Ag1 Au8 Ga2 (No. 12) / r2SCAN / bare conduction-electron plasma energy Ep: 5.76 eV / smallest principal value of unscreened ħω_p: 5.09 eV / plasmonic quality factor −ε1/ε2 at 633 nm: 1.5 / αs (opaque sample): 23 % / daylight transmittance of a 10 nm film: 31 % / spectral width of the indefinite-permittivity range: 0.00 eV
Pt4 Sb3 Sn1 (No. 25) / r2SCAN / bare conduction-electron plasma energy Ep: 5.42 eV / smallest principal value of unscreened ħω_p: 5.15 eV / plasmonic quality factor −ε1/ε2 at 633 nm: 0.59 / αs (opaque sample): 31 % / daylight transmittance of a 10 nm film: 24 % / mean imaginary part of the interband dielectric function from 800 to 2500 nm: 44
Ir5 Ru1 V4 (No. 123) / r2SCAN / bare conduction-electron plasma energy Ep: 6.16 eV / smallest principal value of unscreened ħω_p: 4.92 eV / energy of the lowest plasmon mode: 12.74 eV / αs (opaque sample): 32 % / daylight transmittance of a 10 nm film: 12 % / spectral width of the indefinite-permittivity range: 0.00 eV
Ag3 Ca1 Zn8 (No. 156) / r2SCAN / bare conduction-electron plasma energy Ep: 4.34 eV / smallest principal value of unscreened ħω_p: 4.10 eV / energy of the lowest plasmon mode: 11.22 eV / plasmonic quality factor −ε1/ε2 at 633 nm: 0.58 / αs (opaque sample): 28 % / daylight transmittance of a 10 nm film: 18 %
ordered NiSb0.5As1.5 (No. 6) / r2SCAN / bare conduction-electron plasma energy Ep: 4.18 eV / smallest principal value of unscreened ħω_p: 3.55 eV / energy of the lowest plasmon mode: 19.39 eV / αs (opaque sample): 42 % / daylight transmittance of a 10 nm film: 13 % / spectral width of the indefinite-permittivity range: 0.00 eV
L12 PtCu3 / r2SCAN / bare conduction-electron plasma energy Ep: 6.82 eV / plasmonic quality factor −ε1/ε2 at 633 nm: 0.53 / αs (opaque sample): 33 % / daylight transmittance of a 10 nm film: 26 % / mean imaginary part of the interband dielectric function from 800 to 2500 nm: 24
SrNi6Sn6 (Immm) / r2SCAN / bare conduction-electron plasma energy Ep: 3.16 eV / smallest principal value of unscreened ħω_p: 2.49 eV / energy of the lowest plasmon mode: 15.04 eV / αs (opaque sample): 46 % / daylight transmittance of a 10 nm film: 26 % / spectral width of the indefinite-permittivity range: 0.00 eV
Au5 Hf1 (No. 65) / r2SCAN / bare conduction-electron plasma energy Ep: 5.39 eV / smallest principal value of unscreened ħω_p: 4.35 eV / energy of the lowest plasmon mode: 11.41 eV / plasmonic quality factor −ε1/ε2 at 633 nm: 0.07 / αs (opaque sample): 40 % / daylight transmittance of a 10 nm film: 34 %
Mn2CoInN (P4/mmm) / r2SCAN / bare conduction-electron plasma energy Ep: 2.02 eV / energy of the lowest plasmon mode: 14.67 eV / αs (opaque sample): 49 % / daylight transmittance of a 10 nm film: 29 % / mean imaginary part of the interband dielectric function from 800 to 2500 nm: 31
Ir1 Si1 Ti1 (No. 62) / r2SCAN / bare conduction-electron plasma energy Ep: 2.49 eV / smallest principal value of unscreened ħω_p: 2.18 eV / αs (opaque sample): 48 % / daylight transmittance of a 10 nm film: 22 % / mean imaginary part of the interband dielectric function from 800 to 2500 nm: 23
Hf3NbAl2C2 (P3m1) / r2SCAN / bare conduction-electron plasma energy Ep: 3.49 eV / smallest principal value of unscreened ħω_p: 2.51 eV / energy of the lowest plasmon mode: 17.75 eV / αs (opaque sample): 49 % / daylight transmittance of a 10 nm film: 29 % / spectral width of the indefinite-permittivity range: 0.00 eV
Sc8C3OS4 (R-3m) / r2SCAN / bare conduction-electron plasma energy Ep: 3.74 eV / smallest principal value of unscreened ħω_p: 3.47 eV / energy of the lowest plasmon mode: 1.28 eV / above-plasmon transparency window width: 0.26 eV / αs (opaque sample): 63 % / daylight transmittance of a 10 nm film: 48 %